Calculated properties

According to r2SCAN+D3(BJ), Sb4S3SeTe2 in R3m has a lowest zone-center optical phonon frequency (negative if imaginary) of 12.89 cm⁻¹. According to vdW-DF2, Al4Ni in R-3m, No. 166 (in the AgAl4 lattice) has a density of states N(E) averaged over approximately E_F ± 0.2 eV of 0.471 states/eV per atom.